First-principles data

r²SCAN ΔSCF on r²SCAN+rVV10 geometries gives a Cl atom (bonded to Hf) of intact adsorbed HfCl4 on clean α-Al<sub>2</sub>O<sub>3</sub>(1-102) (surface coverage 0.82 nm⁻²) (remark: its lab check passed, but had no case like this) a core-level Cl 2p3/2 binding energy (from the vacuum level of the adsorbate-free surface, calibrated to one measured line) of 203.46 eV.
rev-vdW-DF2 gives the dissociation of adsorbed Al(CH<sub>3</sub>CH(CH<sub>2</sub>)CH<sub>3</sub>)3Br into adsorbed Al(CH<sub>3</sub>CH(CH<sub>2</sub>)CH<sub>3</sub>)2Br and adsorbed CH<sub>3</sub>CH(CH<sub>2</sub>)CH<sub>3</sub> on Al-terminated D0₂₃-ZrAl<sub>3</sub>(110) (remark: this method puts whole depositions too far uphill) a reaction energy (each species adsorbed separately) of -0.61 eV.
r²SCAN gives the Al-Al pair (AlHf–AlHf) in monoclinic hafnium dioxide (N↑ − N↓ equivalent to 1 μB at q = -1 and 0 μB at q = -2, higher-lying local minimum at q = -2) (remark: one charge is never the lowest (negative U); this method missed its lab check) a transition level above valence band (-1/-2) of 0.61 eV and a transition level below conduction band (-1/-2) of 3.98 eV.
CCSD(T)//ωB97X-D3(BJ) predicts that the exchange reaction HfH<sub>3</sub>(CH<sub>3</sub>O)(g) + BH<sub>3</sub>(g) → HfH<sub>4</sub>(g) + BH<sub>2</sub>OCH<sub>3</sub>(g) (remark: not checked against measurements) has a reaction enthalpy at 298 K of 78.1 kJ/mol.
DD-r²SCAN + one-dimensional multiphonon theory with HSE06 coupling gives substitutional Tc on the Si site (TcSi) in β-trisilicon tetranitride (N↑ − N↓ equivalent to 0 μB at q = -3 and 1 μB at q = -4, higher-lying local minimum at q = -4) (remark: one charge is never the lowest (negative U); an unsure charge correction; the repulsion is overstated; such values missed their lab check badly, and real capture can be far faster) a direct multiphonon capture cross-section at 300 K (electron capture at charge -3) of 1.3e-22 cm².
r²SCAN predicts that an O atom (of a hydroxyl; neighbours Ga at 1.88 Å (which has 4 O), Ga at 1.96 Å (5 O); H at 0.982 Å; 0.98 Å from the defect) at interstitial H (charge +1; as a hydroxyl; nearest metals Ga at 2.5 Å, Ga at 2.5 Å, Ga at 2.7 Å, Ga at 2.9 Å and Ga at 3.1 Å) in amorphous Ga2O3 (remark: not checked against measurements; a learned potential made the glass; without the cell's charged background, about 0.2 eV higher per unit of positive charge; with the core hole its sign may differ) has an initial-state O 1s binding-energy shift (relative to its element's mean in the defect-free film) of 1.01 eV and an initial-state O 1s binding-energy shift (relative to the same atom without the defect) of 1.54 eV.
RPBE gives Cl at the Ru(0001)/Ta-terminated WC-type TaN(0001) coincidence interface (one impurity atom per 1.01 nm², near-coincidence match of 16:13 surface cells, in-plane rotation 13.9°, misfit accommodated by straining TaN 2.2% and 2.2%) (remark: the same calculation in r2SCAN missed its lab check; an idealized interface, with no sites tried inside the TaN; the conductor would break within itself first) a Rice-Wang change in the work of separation per solute atom (negative if embrittling) (solute on the Ru fracture surface) of -4.88 eV.
LAK on r²SCAN geometries gives an H atom (neighbours Zn at 1.63 Å (which has 3 O), Ga at 1.79 Å (4 O); nearest O at 2.47 and 2.49 Å) at interstitial H (charge -1; as H on metal; nearest metals Zn at 1.6 Å, Ga at 1.8 Å, In at 3.1 Å, In at 3.3 Å and In at 3.3 Å) in amorphous mixed oxide of indium, gallium and zinc in the atomic proportions 3:1:1 (remark: such values missed their lab check, which had only other elements; a learned potential made the glass; usually not the lowest form at this charge) a quadrupole coupling C_Q of ²H of 0.068 MHz and a field-gradient asymmetry η of 0.31.
ωB97M-V//ωB97X-D3(BJ) predicts that the gas-phase dissociative electron attachment e⁻ + SbH(iPr)2 → SbH(iPr) + iPr⁻ (remark: not checked against measurements) has a thermochemical threshold energy at 0 K of 2.46 eV.
rev-vdW-DF2 gives an ordered monolayer of the aminosilane C22H49NSi (O-H* + R-SiMe2(NMe2) → O-SiMe2R* + HNMe2, R = octadecyl) on Si(111), with one OH on each top Si atom (Γ = 3.13 molecules nm⁻², 2/cell) (remark: not checked against measurements) a reaction energy per molecule (from the uncoated surface and the gas, negative if favourable) of -1.72 eV and a reaction energy per area (from the uncoated surface and the gas, negative if favourable) of -5.4 eV/nm².
PBEsol ΔSCF on r²SCAN+rVV10 geometries gives a Cl atom (bonded to Nb, and to Ru of the surface; one of 2 alike) of intact adsorbed NbCl5 on clean Ru(0001) surface (surface coverage 0.99 nm⁻²) (remark: not checked against measurements) a core-level Cl 2p3/2 binding-energy shift (relative to Cl bonded to Nb in gaseous NbCl5, a mean over 5 such atoms, after adding the adsorbate-free surface's work function) of -1.80 eV.
HSE06 ΔSCF predicts that an O atom (bonded to 3 Hf at 2.02 to 2.22 Å; 2.2 Å from the defect's centre; 3.1 Å into the monoclinic HfO2 from the interface) at an O vacancy (charge +2; 2.5 Å into the monoclinic HfO2 from the interface) in a stack of HfO<sub>2</sub> (monoclinic, (001) orientation) on SiO<sub>2</sub> (amorphous) (remark: atoms' shifts narrowly missed their lab check; one small model of the interface) has a core-level O 1s binding-energy shift (relative to the same atom without the defect) of 0.95 eV.
TASK gives an Ga3≡N• dangling bond near the Si<sub>3</sub>N<sub>4</sub>/GaN(1-100) interface (depth in GaN = 0.8 Å, relative to interface 1) (remark: one site in one model; the carrier is trapped on other atoms nearby; the same calculation in HSE06 failed its lab check on Si and SiC) a transition level above valence band of GaN (+1/0) of 0.43 eV and a transition level above valence band of GaN (0/-1) of 1.23 eV.
In the lab, GaN (F-43m) shows a = 4.52 Å (3C, 298 K). PBEsol gives GaN (gallium(III) nitride) (F-43m, cubic) a lattice constant a of 4.502 Å.
RPBE ΔSCF on r²SCAN+rVV10 geometries gives a C atom (bonded to H and 2 C, and to W of the surface; C-C 1.44 to 1.45 Å, C-surface W 2.52 Å; one of 2 alike) of intact adsorbed benzaldehyde on clean W(110) surface (surface coverage 0.88 nm⁻²) (remark: its lab check passed, but had no case like this) a core-level C 1s binding energy (from the Fermi level, calibrated to one measured line) of 284.70 eV.
r²SCAN on HSE06 geometries predicts that substitutional vanadium on the Si site paired with a C self-interstitial in 4H-carborundum (P6<sub>3</sub>mc, hexagonal) (4H polytype, charge +1, spin 1, on the quasi-cubic site of Si, about C3v symmetry, nucleus: C with 3 Si at 1.85 to 1.86 Å and 1 V at 1.97 Å, 1.97 Å from the atom with the most spin, mean of 3 alike) (remark: the ground state is unsure) has a net spin on the atom (in its Voronoi cell) of 0.077 electrons.
collision-limit rate theory on CCSD(T)//ωB97X-D3(BJ) predicts that the gas-phase ligand exchange WBr5 + Al(CH3)2Cl → WBr4Cl + Al(CH3)2Br (remark: not checked against measurements; no saddle was found, and the real rate may be far lower; strong spin-orbit coupling is left out) has a log10 of an upper bound on the rate constant in cm³ molecule⁻¹ s⁻¹ (100 °C, high-pressure limit) of -10.3, a log10 of an upper bound on the rate constant in cm³ molecule⁻¹ s⁻¹ (200 °C, high-pressure limit) of -10.1, a log10 of an upper bound on the rate constant in cm³ molecule⁻¹ s⁻¹ (300 °C, high-pressure limit) of -10.0 and a log10 of an upper bound on the rate constant in cm³ molecule⁻¹ s⁻¹ (400 °C, high-pressure limit) of -9.9.
LAK on r²SCAN geometries predicts that Zn<sub>2</sub>SnO<sub>4</sub> (P<sub>4122</sub>) doped with 1.5×10^21 cm^-3 W on Sn sites (12.5% substitution) (periodic charge-neutral doping, pristine r2SCAN lattice constants, SOC not included) (remark: not checked against measurements; dopant states pin the Fermi level, so the carrier count is an estimate) has a shift on doping of the lowest level into which the conduction band edge splits (majority spin) of 0.073 eV, a spectral weight of the lowest level into which the conduction band edge splits (majority spin) of 74 %, a shift on doping of the second-lowest level into which the conduction band edge splits (majority spin) of 0.216 eV and a spectral weight of the second-lowest level into which the conduction band edge splits (majority spin) of 22 %.
HSE06 gives a vacancy of O next to a vacancy of Si in α-quartz SiO2 (P3221) (in its lowest form at each charge) (remark: depends on the cell's size; the supercell may bias an open shell's anisotropy; not checked against measurements) a transition level above the valence band top at a hydrostatic volume change of -1.5% (-1/-2) of 4.198 eV, a transition level above the valence band top at -1% strain under uniaxial stress along [100] in the most favourable orientation (-1/-2) of 4.076 eV and a transition level above the valence band top at +1% strain under uniaxial stress along [100] in the most favourable orientation (-1/-2) of 4.492 eV.
r²SCAN on HSE06 geometries gives the Mg-O pair (MgAl–ON) in wurtzite aluminium nitride (P6<sub>3</sub>mc, hexagonal) (charge +1, spin 1/2, about Cs symmetry, nucleus: Al with 4 N at 1.89 Å, 2.89 Å from the atom with the most spin) (remark: rough, as it's sensitive to the k-mesh; the isotropic part lacks core polarization) an isotropic ²⁷Al hyperfine coupling a of 4.62 MHz and an axial ²⁷Al hyperfine coupling b (A∥ = a + 2b) of 0.35 MHz.
rev-vdW-DF2 predicts that AlF/Rh(100) (in-plane cell area 1.16 nm²) has a work function (12.0 per nm²) of 5.80 eV, a mean Bader charge per adsorbate (12.0 per nm²) of 1.24 e, a work function (13.8 per nm²) of 5.50 eV and a mean Bader charge per adsorbate (13.8 per nm²) of 1.24 e.
HISS gives an interface-adjacent H interstitial in the SiO<sub>2</sub>/GaN(1-100) heterostructure (d = 4.6 Å from interface 1 into a-SiO<sub>2</sub>, bonding: 1 O (q = +1), 1 Si (q = -1)) (remark: one site in one model; a metastable level in HSE06; its depth differs with its charge; the same calculation in HSE06 missed its lab check) a transition level above valence band of GaN (0/-1) of 3.24 eV.
ωB97M-V/SMD//B3LYP-D4 gives the aqueous cleavage of the Si-O bond of Si(OH)3-OC2H5 (a cluster model of deposited SiO2) by water (associative mechanism, in pure water, 3 extra water molecules treated explicitly) (remark: this method missed its lab check; in ωB97M-V/SMD it lies below a neighboring minimum, so is no barrier from that side) a Gibbs energy of the second transition state relative to the separated reactants (2 H transfers, 25 °C) of 90.1 kJ/mol, a Gibbs energy of the third transition state relative to the separated reactants (2 H transfers, 25 °C) of 90.6 kJ/mol and a Gibbs energy of the fourth transition state relative to the separated reactants (Si-O breaks, 25 °C) of 52.9 kJ/mol.
vdW-DF2 predicts that W(NtBu)2(NMe2)2 adsorbed on bare Ti(0001) (coverage 0.64 per nm², reacted: split into WC12H28N4 (on Ti) and 2 × H (on Ti), 2 C-H bonds opened) (remark: the same calculation in r2SCAN+rVV10 missed its lab check; other products may be lower) has a reactive adsorption energy from the gas (negative if exothermic) of -5.22 eV.
HSE06 gives an N vacancy near the interface of Si3N4 on the polar faces of Al0.25Ga0.75N (5.0 Å into the amorphous Si3N4 from interface 1, the metal face, (0001), of Al0.25Ga0.75N against Si3N4, at a site bonded to 3 Si) (remark: one site in one model; includes a wider rearrangement of the stack; this method missed its lab check) a transition level above valence band of amorphous Si3N4 (0/-1) of 2.67 eV and a transition level below conduction band of amorphous Si3N4 (0/-1) of 1.77 eV.
RPBE gives CdS (F-43m) (in tension along [110], other stresses relaxed) a true tensile stress (at 1% tensile strain) of 0.48 GPa, a true tensile stress (at 2.5% tensile strain) of 1.18 GPa, a true tensile stress (at 5% tensile strain) of 2.28 GPa, a true tensile stress (at 7.5% tensile strain) of 3.26 GPa, a true tensile stress (at 10% tensile strain) of 4.12 GPa and a true tensile stress (at 12.5% tensile strain) of 4.84 GPa.
rev-vdW-DF2 predicts that the CH<sub>2</sub>CCH* fragmentation step giving CH<sub>2</sub>* + CHC* on a HfN(100) slab with an Hf/N mixed termination (remark: not checked against measurements) has a reaction energy (each species adsorbed separately) of 0.93 eV.
PBEsol gives Hf<sub>0.5</sub>Zr<sub>0.5</sub>O<sub>2</sub>:(Sc,P) in the polar Pca2₁ phase, on 6.25% and 6.25% of cation sites respectively (zero pressure, one Hf<sub>14</sub>Zr<sub>14</sub>Sc<sub>2</sub>P<sub>2</sub>O<sub>64</sub> SQS) a mean static permittivity (at fixed strain) of 25.0, a static permittivity along the long axis a (at fixed strain) of 22.6, a static permittivity along b (at fixed strain) of 25.4 and a static permittivity along the polar axis c (at fixed strain) of 27.1.
HSE06-D3//r²SCAN+rVV10 gives O<sub>2</sub> adsorbed on the bare (111) surface of Ge in a (2×2) adatom plus rest-atom reconstruction (intact molecule, surface coverage 0.60 nm^-2) (remark: the same calculation in r2SCAN+rVV10 missed its lab check; at best metastable, as a reacted form is lower in r2SCAN+rVV10; a bond of the surface opens) an adsorption energy (negative if bound) of -0.61 eV.
r²SCAN gives one F atom replacing one O atom in amorphous In-Ga-Zn oxide (In:Ga:Zn atomic ratio 2:1:2) (O site, first shell in the undefected cell: 2 Zn at 2.00, 2.10 Å + 2 In at 2.15, 2.18 Å) (remark: a learned potential made the glass; not checked against measurements; one site in one model; in a larger cell the conduction band may take its electrons; includes a lasting rearrangement of the glass) a transition level below conduction band (+1/-1) of -1.66 eV.
r²SCAN predicts that Ce-doped polar orthorhombic ZrO<sub>2</sub> (Pca2₁) with Ce on 6.25% of cation sites ((001) thin film, in-plane biaxial strain +3%, one Zr<sub>30</sub>Ce<sub>2</sub>O<sub>64</sub> quasirandom supercell, homogeneous ferroelectric switching with the path passing through the tetragonal polymorph) (remark: not checked against measurements; the tetragonal structure is no minimum here, so the path may pass by others) has an energy of the reversed state relative to the start, with the dopants left in place of 2.8 meV per formula unit and a spontaneous polarization (half the charge switched along c) of 33.9 μC/cm².
r²SCAN+rVV10 gives HNMe2 adsorbed on bare tetragonal SrTiO3(001), TiO2-ended (coverage 0.83 per nm², intact) (remark: the real surface's reconstruction is left out) a net Bader charge on the adsorbate of 0.10 e and a vacuum level shift on adsorption of -0.69 eV.